Computed values

1. TiGaB (No. 187): DFT-LDA (remark: without LO-TO splitting) highest Γ-point phonon frequency 653 cm^-1